{"compound": "vacancy-ordered double perovskite Rb2SnCl6", "space_group": "Fm-3m", "method": "GGA-PBE", "heat of formation [eV atom⁻¹]": -1.53, "measured": "formation enthalpy -1529 kJ/mol (single crystal, 298 K)"}
{"compound": "FeCo2Ni", "space_group": "P4/mmm", "method": "DFT-LDA", "remark": "doubtful", "incompressibility [GPa]": 230}
{"compound": "Cu3Al5", "space_group": "No. 25", "system": "uniaxial strain ∥ [001]: -0.75%", "method": "PET-OMat-S (machine-learned potential)", "average volume per atom [Å³/atom]": 14.3}
{"compound": "CoNi2Si6", "space_group": "P-3m1", "system": "+2.4% uniaxial strain along [0001]", "method": "GGA-PBEsol", "average volume per atom [Å³/atom]": 12.9}
{"compound": "HfCo2Si", "space_group": "No. 123", "system": "uniaxial strain ∥ [110]: +0.5%", "method": "GGA-PBEsol", "length of lattice vector a [angstrom]": 2.781, "unit-cell parameter c [angstrom]": 6.460, "mass density [g/cm^3]": 10.79, "mean NN distance [angstrom]": 2.455, "minimum first-shell distance around Hf [angstrom]": 2.740, "longest Hf–X distance (X = first-shell neighbor) [angstrom]": 2.781}
{"compound": "ordered Hg0.5Zn0.5Te", "space_group": "No. 156", "method": "PET-OMat-S (machine-learned potential)", "heat of formation [eV atom⁻¹]": -0.29}
{"compound": "ordered Ge2.5Si0.5N4", "space_group": "No. 82", "system": "ε_biax = +1.5% in the (001) plane", "method": "GGA-PBE", "average volume per atom [Å³/atom]": 11.4}
{"compound": "ordered ZrNiGe1.5Si0.5", "space_group": "No. 6", "system": "[100], [010] shear strain component = +1.8%", "method": "DFT-LDA", "theoretical E_g [eV]": 0.00}
{"compound": "SnSi5", "space_group": "No. 44", "method": "GGA-PBEsol", "remark": "doubtful: the gap is so narrow that the bands may be inverted", "directionally averaged hole effective mass (harmonic mean) [m0]": 0.189}
{"compound": "MnFeNi2", "space_group": "No. 47", "system": "ε_biax = -1% in the (100) plane", "method": "RPBE", "density of states within about 0.2 eV of the Fermi energy [states/eV per atom]": 0.862, "spin polarization ratio near the Fermi energy [%]": -45.87, "maximum local spin moment [μB]": 3.219}
{"compound": "ZrNbTa2Si4", "space_group": "No. 47", "method": "GGA-PBEsol", "average volume per atom [Å³/atom]": 15.9}
{"compound": "RbFe2O6", "space_group": "No. 227", "system": "keeping the RbOs2O6 lattice", "method": "GGA-PBEsol", "mean NN distance [angstrom]": 2.038, "avg. NN distance at the Fe site (6 neighbors) [angstrom]": 1.892}
{"compound": "ordered Mg0.25Cd0.75Se0.5Te0.5", "space_group": "No. 156", "method": "SevenNet-0 (machine-learned potential)", "min. optical phonon freq. at Γ (imag. as negative) [cm⁻¹]": 24.00}
{"compound": "ZrWTi2C4", "space_group": "No. 166", "system": "ε_biax = +1.5% in the (0001) plane", "method": "GGA-PBEsol", "length of lattice vector a [angstrom]": 3.157, "unit-cell parameter c [angstrom]": 30.24, "mass density [g/cm^3]": 7.995, "mean NN distance [angstrom]": 2.200, "minimum first-shell distance around Ti [angstrom]": 2.185, "longest Ti–X distance (X = first-shell neighbor) [angstrom]": 2.200}
{"compound": "MgCd2ZnSe4", "space_group": "Pmmm", "system": "at 3 GPa", "method": "r²SCAN", "remark": "doubtful: so small a gap may close between the k-points", "theoretical E_g [eV]": 0.02}
{"compound": "AlCu", "space_group": "No. 187", "method": "SevenNet-l3i5 (machine-learned potential)", "min. optical phonon freq. at Γ (imag. as negative) [cm⁻¹]": 168.9}
{"compound": "Sn2SbVO6", "space_group": "No. 25", "system": "keeping the Pb2SbVO6 lattice", "method": "SCAN", "magnetic moment per atom [Bohr magnetons per atom]": 0.12}
{"compound": "MnTe2", "space_group": "No. 194", "method": "DFT-LDA", "remark": "doubtful", "heat of formation [eV atom⁻¹]": -0.08, "measured": "MnTe2 (cubic, Pa-3): formation enthalpy -123.4 kJ/mol (298 K)"}
{"compound": "Y3Pd4", "space_group": "No. 148", "system": "uniaxial strain ∥ [0001]: +3%", "method": "DFT-LDA", "density of states within about 0.4 eV of the Fermi energy [states/eV per atom]": 0.517, "energy difference ΔE with respect to the unstrained lattice [meV/atom]": 5.938, "uniaxial stress (tension positive) [GPa]": 3.171}
{"compound": "ordered Cd0.5Hg0.5Te", "space_group": "No. 166", "method": "GGA-PBEsol", "average volume per atom [Å³/atom]": 27.2}
{"compound": "Li4VCO6", "space_group": "No. 5", "method": "GGA-PBEsol", "magnetic moment per atom [Bohr magnetons per atom]": 0.08}
{"compound": "ordered Hf0.5Zr0.5Mn2", "space_group": "No. 186", "system": "spin-polarized, FM", "method": "GGA-PBE", "remark": "doubtful", "average volume per atom [Å³/atom]": 14.2}
{"compound": "Hf4VSnS12", "system": "freestanding sheet", "method": "GGA-PBEsol", "remark": "doubtful: the run may have ended in a false, metastable or unconverged electronic or spin state", "conduction band minimum below the vacuum level [eV]": 5.92}
{"compound": "Ge2SbGaTe5", "space_group": "No. 156", "method": "LDA+SOC", "density of states within about 0.2 eV of the Fermi energy [states/eV per atom]": 0.330}